crystal & case & method & remark & absolute IR intensity A per cell (E-field perpendicular to the surface) [km/mol] \\
\hline
bare Mo(110) surface & band of the symmetric C-H stretch of CH3 bonded to Pt (one mode per cell) at the reacting site after the step Pt(MeCp)Me3 → Pt(MeCp)Me2* + Me*, 1.1 nm² cell & rev-vdW-DF2 & not checked against measurements; other bonds also changed, which the equation doesn't show; the product may have lower forms & 21 \\
hydroxyl-covered (0001) face of alpha-Al$_2$O$_3$ with 15.3 bridged OH groups/nm² & band of the O-H stretch of OH bonded to two Al (the lower in wavenumber of 2 such; 2 modes per cell) at the reacting site before the step O-H* + HfBr4 → O-HfBr3* + HBr, 1.4 nm² cell & DFT (PBEsol) & not checked against measurements & 14 \\
low-cristobalite SiO$_2$(101) (single-silanol coverage: 4.9 nm⁻²) & band of the O-H stretch of weakly hydrogen-bonded OH bonded to Si (the lower in wavenumber of 2 such; one mode per cell) at the reacting site before the step O-H* + SiH3(NiPr2) → O-SiH3* + HNiPr2, 1.6 nm² cell & r2SCAN+rVV10 & not checked against measurements & 18 \\
(0001) surface of β-Si$_3$N$_4$ bearing 6.0 NH$_2$ and 6.0 NH per square nanometer & band of the rock of CH3 bonded to C (mixed with the rock of CH2 bonded to C and Ru; the lower in wavenumber of 2 such; 2 modes per cell) at the reacting site after the step Ru(dmbd)(CO)3 → Ru(dmbd)(CO)2* + CO (dmbd = 2,3-dimethylbutadiene), 1.5 nm² cell & DFT (PBEsol) & not checked against measurements; the product may have lower forms & 0.9 \\